Calculated properties

- polar o-ZrO$_{2}$ co-doped on the cation sublattice with Sc (6.25%) and Nb (6.25%), 0 GPa, one Zr$_{28}$Sc$_{2}$Nb$_{2}$O$_{64}$ quasirandom supercell, spatially uniform +P to −P switching, cross-plane oxygen motion through Pbcm: r2SCAN (remark: the same calculation in r2SCAN+rVV10 missed its lab check; real films switch at far lower fields) homogeneous-switching coercive field from the path's steepest slope, forward 14.3 MV/cm, intrinsic coercive field from the maximum slope of the switching path, backward 14.2 MV/cm
- isolated neutral Rb–Ag atom pair, lowest electronic state found, head-on collision, vs. center-of-mass energy: scalar-relativistic PBE0 (remark: not checked against measurements) closest-approach distance at 1 eV 2.154 Å, closest-approach distance at 3 eV 1.976 Å, closest-approach distance at 10 eV 1.707 Å, closest-approach distance at 30 eV 1.441 Å, closest-approach distance at 100 eV 1.153 Å, closest-approach distance at 300 eV 0.915 Å
- gaseous WO2I2, name: diiododioxotungsten: ωB97M-V without VV10//ωB97X-D3(BJ) (remark: not checked against measurements) orientationally averaged static electronic polarizability 16.8 Å^3
- bare Ru(0001), Cl atom (bonded to W) of intact adsorbed WCl5, coverage 0.99 per nm²: r2SCAN ΔSCF on r2SCAN+rVV10 geometries (remark: its lab check passed, but had no case like this; at best metastable, as a reacted form is lower; a charge-transfer final state, so the main line may lie higher) Cl 2p3/2 binding energy (referenced to the Fermi level, calibrated to one measured line) 197.55 eV
- CO$_{2}$(ads) on O-precovered Rh(111) with an O areal density of 9.9 × 10^14 cm⁻², surface cell area 1.01 nm²: r2SCAN+rVV10//rev-vdW-DF2 (remark: the same calculation in rev-vdW-DF2 missed its lab check on clean surfaces; the search may have missed a lower arrangement of the layer; the slab's lower magnetic state isn't used) chemisorption or physisorption energy (negative if bound) -0.30 eV, shift in adsorption energy vs. the clean surface (positive if weaker) -0.03 eV
- bare TiN(100), reaction [C2H3O2]* + Ru(tmm)(CO)3 → [C2H3O2]Ru(tmm)(CO)2* + CO (Ru(tmm)(CO)3 = tricarbonyl(trimethylenemethane)ruthenium) at a full inhibitor layer of acetic acid (bound by AcOH → C2H3O2* + ½ H2; 5.6 per nm²), less one molecule per cell,, 1.78 nm² cell, gas at 10 Pa: transition-state theory on rev-vdW-DF2//r2SCAN+rVV10 (remark: not checked against measurements; an upper limit; from a constrained structure, not a true saddle; other bonds change too; the true top may be higher; with estimated vibrations) Arrhenius activation energy of the reaction from the adsorbed state at 250 °C 2.10 eV, log10 of the rate constant from the adsorbed state in s⁻¹ at 250 °C -7.1, lg of the reactive collision probability at the surface at 250 °C -17.2
- orthorhombic IrSi: RPBE//rev-vdW-DF2 (remark: has imaginary modes) ΔH$_{f}$(298 K), harmonic approximation -0.666 eV per atom
- a 5-atom Ru cluster on Si(111), with one CH3 on each top Si atom, lowest form found, unreacted with the surface: r2SCAN+rVV10 (remark: this method missed its lab check; may include a change of the surface itself; an atom lies within the surface; includes the cost of raising sunken adatoms to the surface) island binding energy per atom with respect to well-separated adatoms (> 0 if bound) -1.66 eV, detachment energy of one atom to an isolated adatom -0.39 eV
- the gas-phase ion-pair formation e⁻ + [LiF]2 → LiF⁺ + LiF⁻ + e⁻: PBE0-D3(BJ)//ωB97X-D3(BJ) (remark: not checked against measurements) reaction threshold energy from thermochemistry at 0 K 13.01 eV
- shorted SrRuO$_{3}$(001)/BaTiO$_{3}$(001)/SrRuO$_{3}$(001) MFM stack (tetragonal P4mm ferroelectric, SrO electrode termination), 17-cation-layer film, TiO$_{2}$ termination, SrRuO$_{3}$ (cubic perovskite) strained to the film lattice, abrupt monodomain model: r2SCAN+rVV10 (remark: the same calculation in HSE06 missed its lab check) conduction-band offset from the electrode Fermi level (P away from the interface) 1.10 eV, electron barrier height for polarization directed toward the interface 0.39 eV, p-type SBH (polarization away from the interface) 1.11 eV, hole injection barrier at the electrode to which the polarization points 1.82 eV
- orthorhombic SrSnO$_{3}$ (Pnma): LDA static k value (at 0 K) 16
- elementary step B2* → 2B* on the Ir(211) surface: harmonic transition-state theory on r2SCAN+rVV10//rev-vdW-DF2 (remark: the same calculation in rev-vdW-DF2 missed its lab check on barriers; the saddle has no imaginary mode on a rigid slab; the barrier may be too low, as DFT didn't follow the whole path) log10 of the forward rate constant in s⁻¹ at 200 °C 10.2, log10 of the forward rate constant in s⁻¹ at 300 °C 10.7, log10 of the forward rate constant in s⁻¹ at 400 °C 11.0, log10 of the reverse reaction rate per site in s⁻¹ at unit coverages and 300 °C -1.6
- c-BN, (v$_\text{B}$ + v$_\text{N}$) complex, lowest-energy configuration for each charge state: HSE06 (remark: not checked against measurements) formation enthalpy change ΔH$_{f}$ of the defect (q = -1, E$_{F}$ = E$_{VBM}$) at -1.5% hydrostatic volumetric strain -52 meV, formation enthalpy change ΔH$_{f}$ of the defect (q = -1, E$_{F}$ = E$_{VBM}$) at +1.5% hydrostatic volumetric strain 32 meV, change in defect formation energy at +2% biaxial strain in the (001) plane, most favorable orientation, charge state -1, Fermi level at the VBM -256 meV, change in defect formation energy at -1% strain under uniaxial stress along [110] for charge state -1, most favorable orientation, Fermi level at the VBM -157 meV, change in defect formation energy at +1% strain under uniaxial stress along [110] for charge state -1, most favorable orientation, Fermi level at the VBM -67 meV
- InGaZnO$_{4}$ with an amorphous structure, O atom (bonded to 1 In, 1 Ga and 2 Zn; 2.53 Å from the defect) at interstitial H (charge +1; as a hydroxyl; nearest metals Ga at 2.4 Å, Zn at 2.5 Å, Zn at 2.7 Å, Zn at 2.8 Å and Ga at 2.9 Å): r2SCAN (remark: not checked against measurements; a learned potential made the glass; includes a lasting rearrangement of the glass; without the cell's charged background, about 0.2 eV higher per unit of positive charge; with the core hole its sign may differ) initial-state O 1s core-level binding energy shift relative to the O average in the defect-free film -0.13 eV, initial-state contribution to the O 1s binding energy shift, referenced to the same atom with no defect present 0.00 eV
- clean Ge-terminated Si(001)-(2×1), reaction As (adatom) + Ge (top layer) → As (top layer) + Ge (adatom) (an adatom's exchange into the top layer), 2.36 nm² surface cell: transition-state theory on RPBE//r2SCAN+rVV10 (remark: not checked against measurements) log10 of the rate coefficient for crossing the barrier, in s⁻¹, at 400 °C 8.1, log10 of the rate coefficient for crossing the barrier, in s⁻¹, at 600 °C 9.2, log10 of the rate coefficient for crossing the barrier, in s⁻¹, at 800 °C 9.8, log10 of the rate coefficient for crossing the barrier, in s⁻¹, at 1000 °C 10.3
- AlH2I adsorbed on Al-terminated Al3Ti(110): rev-vdW-DF2 (remark: this method missed its lab check) chemisorption or physisorption energy (negative if bound) -2.06 eV, formation energy E$_{f}$ with respect to solid aluminum and gaseous HI and H$_{2}$ -2.12 eV
- adsorbed MoO$_{2}$Cl$_{2}$ on hydroxylated anatase-TiO$_{2}$(001), 4.7 terminal OH/nm², adsorbed as the whole molecule, 0.78 per square nanometre: r2SCAN+rVV10 (remark: distant slab atoms move, so it may depend on the cell's size; the real surface's reconstruction is left out) net atoms-in-molecules (Bader) charge on the adsorbate -0.19 e, VL shift upon adsorption -0.03 eV
- Si-doped polar orthorhombic (Pca2_1) ZrO$_{2}$ with Si on 3.12% of the cation sites and uncompensated vacancies on 3.12% of the O sites, zero stress, single Zr$_{31}$SiO$_{62}$ SQS, single domain, axis 1 ∥ long axis, axis 3 ∥ P (fluorite reference): HSE06 (remark: not checked against measurements) stiffness coefficient C11 329 GPa, stiffness coefficient C22 375 GPa, stiffness coefficient C33 366 GPa, stiffness coefficient C23 126 GPa, stiffness coefficient C13 97 GPa, stiffness coefficient C12 127 GPa
- the reaction MoOI4* → MoOI3* + I* on Mo(321): r2SCAN+rVV10//rev-vdW-DF2 (remark: this method puts whole depositions too far uphill; a pose with a barely broken bond is lower) reaction energy at infinite separation of the adsorbed species -1.66 eV
- [Au(NH$_{3}$)$_{2}$(H$_{2}$O)$_{2}$]3+ (solvent: water), square-planar configuration, multiplicity 1: B3LYP-D4/C-PCM with no outer waters highest harmonic vibrational frequency 3714 cm-1
- InP (F-43m), hydrogen interstitial at an intrinsic-type stacking fault with (111) fault plane, in the q = +1 charge state: PBEsol on rescaled r2SCAN geometries (VASP) (remark: not checked against measurements; uncertain by about 0.005 eV from the potential step across the fault) minimum segregation energy over sites in the planar fault, for the side of the polar fault on which the defect has the lower energy, negative if bound to the fault -0.044 eV
- gaseous GaMe(OEt), name: ethoxo(methyl)gallium: ωB97X-D3(BJ) distance from central Ga to ligand C 1.992 Å, Ga–O distance 1.801 Å, angle subtended at Ga by C and O 113 °
- diamond-cubic Ge (Fd-3m), interstitial C, at the measured lattice, charge 0, Cs symmetry, local vibrational mode: the highest of 3, mainly a stretch of Ge-C: r2SCAN (remark: the ground state's spin is unsure) harmonic isotope shift ν(¹³C) − ν(¹²C) for substitution of the defect C atom -26.1 cm-1
- monoclinic (P21/c) Hf0.5Zr0.5O2 with Ba on 9.38% of the cation sites and compensating vacancies on 4.69% of the O sites, stress-free, one quasi-random Zr15Hf14Ba3O61 cell: LDA (remark: not checked against measurements) shortest edge length of the pseudo-cubic unit cell 5.113 Å, intermediate-length cell edge in the pseudocubic setting 5.218 Å, largest pseudocubic lattice parameter 5.257 Å